According to MS-PBEl, the (110) surface of BaYPt2 [P4/mmm] (10.1 Å film) (remark: doubtful) has a density of states N(E) averaged over approximately E_F ± 0.2 eV of 0.475 states/eV per atom.
At the r²SCAN+SOC level, the (100) surface of Au2Ag [Pnma] (8.7 Å film) (remark: doubtful) shows a density of states N(E) averaged over approximately E_F ± 0.2 eV of 0.283 states/eV per atom.
At the DFT (PBEsol) level, a (101) film of MgTi2Ir2 (about 11 Å thick (on the ordered crystal's own axes), with Ru for the outermost Ir) shows a density of states N(E) averaged over approximately E_F ± 0.2 eV of 0.714 states/eV per atom.
According to HSE06 hybrid DFT, orthorhombic BaMgAg(001) surface [Pnma, No. 62] (film thickness 9.0 Å) (remark: doubtful) has a density of states N(E) averaged over approximately E_F ± 0.2 eV of 0.625 states/eV per atom.
At the vdW-DF-C09 level, cubic ScHfIrPd(110) surface [F-43m, No. 216] (film thickness 11.5 Å) shows a density of states N(E) averaged over approximately E_F ± 0.2 eV of 0.609 states/eV per atom.
At the vdW-DF2 level, a (0001) film of NbCo3 (about 14 Å thick, with Rh for the outermost Co) shows a density of states N(E) averaged over approximately E_F ± 0.2 eV of 1.165 states/eV per atom.
At the DFT (PBEsol) level, L12 Pt3In [Pm-3m, No. 221] shows a density of states N(E) averaged over approximately E_F ± 0.2 eV of 0.755 states/eV per atom and a mean Fermi speed of 3.940 10⁵ m/s.
According to HSE03, rhombohedral Y4CuZn2Ga(11-20) surface [R-3m, No. 166] (film thickness 9.9 Å) has a density of states N(E) averaged over approximately E_F ± 0.2 eV of 0.893 states/eV per atom.
According to DFT (PBEsol), hexagonal ScRuIn(10-10) surface [P-62m, No. 189] (film thickness 10.9 Å) has a density of states N(E) averaged over approximately E_F ± 0.2 eV of 0.722 states/eV per atom.
At the DFT (PBEsol) level, orthorhombic Cu2NiO3(100) surface [Pmmn, No. 59] (film thickness 3.9 Å) (remark: not the ground state) shows a density of states N(E) averaged over approximately E_F ± 0.2 eV of 0.752 states/eV per atom, a spin polarisation of the electronic states near the Fermi level of 21.54 % and a largest local magnetic moment (spin contribution) of 0.917 Bohr magnetons.
At the optB88-vdW level, the (111) surface of SrTl3 [Pm-3m] (16.9 Å film) (remark: doubtful: the cells may differ in a second way, such as a distortion that only some of them made, so their differences needn't come from the stated change) shows a density of states N(E) averaged over approximately E_F ± 0.2 eV of 0.657 states/eV per atom.
According to WC, tetragonal RuPt [P4/nmm, No. 129] has a density of states N(E) averaged over approximately E_F ± 0.2 eV of 0.884 states/eV per atom and a mean Fermi speed of 5.165 10⁵ m/s.
At the vdW-DF level, tetragonal Ba4InO(001) surface [I4_1/a, No. 88] (film thickness 18.0 Å) shows a density of states N(E) averaged over approximately E_F ± 0.2 eV of 0.998 states/eV per atom.
According to HSE06 hybrid DFT, the (10-11) surface of Mg2Ga [P63/mmc] (10.6 Å film) has a density of states N(E) averaged over approximately E_F ± 0.2 eV of 0.349 states/eV per atom.
At the r²SCAN+D3(BJ) level, a sheet of RhNi3Se8 [P-3m1] (1 layer) shows a density of states N(E) averaged over approximately E_F ± 0.2 eV of 0.360 states/eV per atom.
According to DFT (PBEsol), the (110) surface of MgAg8Sn2 [C2/m] (7.9 Å film) has a density of states N(E) averaged over approximately E_F ± 0.2 eV of 0.446 states/eV per atom.
According to optB88-vdW, MgTi2Nb [P4/mmm] has a density of states N(E) averaged over approximately E_F ± 0.2 eV of 1.291 states/eV per atom and a mean Fermi speed of 2.613 10⁵ m/s.
According to HSE12, tetragonal Ru2NiAl2 [I4mm, No. 107] has a density of states N(E) averaged over approximately E_F ± 0.2 eV of 0.537 states/eV per atom.
According to HSE12, tetragonal Sc4PdGa3(110) surface [P4/mmm, No. 123] (film thickness 9.4 Å) has a density of states N(E) averaged over approximately E_F ± 0.2 eV of 0.445 states/eV per atom.
At the r2SCAN meta-GGA level, rhombohedral HfTi2C2(11-20) surface [R-3m, No. 166] (film thickness 4.7 Å) shows a density of states N(E) averaged over approximately E_F ± 0.2 eV of 0.709 states/eV per atom.
According to DFT-LDA, a (010) slab of Ta2NbP (≈14-Å-thick layer with the outermost Nb substituted by Mo, indices in the ordered crystal's lattice basis) has a density of states N(E) averaged over approximately E_F ± 0.2 eV of 0.654 states/eV per atom.
According to HSE12s, a (101) slab of BaSr2In3 (roughly 8 Å in thickness, a {310} face of the cubic parent, outermost indium substituted with aluminum) has a density of states N(E) averaged over approximately E_F ± 0.2 eV of 0.534 states/eV per atom.
At the DFT-LDA level, the (110) surface of TiNi4Al5 [P4/mmm] (8.1 Å film) shows a density of states N(E) averaged over approximately E_F ± 0.2 eV of 0.587 states/eV per atom.
According to r²SCAN+rVV10+SOC, orthorhombic Pd6Al5(001) surface [Immm, No. 71] (film thickness 12.9 Å) has a density of states N(E) averaged over approximately E_F ± 0.2 eV of 0.370 states/eV per atom.